Simulation summary

formula	space group	theory	volume [A^3/atom]
rhombohedral LiBiO3	R3c, No. 161	DFT (r2SCAN)	12